Computed values

formula; space group; case; theory; result
ThCd₃; -; (0001)-cut slab, about 10 Å thick, with Hg for the outermost Cd; r²SCAN+SOC; computed band gap 0.00 eV
GeSiO₄; C222₁; (110)-oriented surface, 15.0 Å film; GGA-PBEsol; computed smallest direct gap 4.068 eV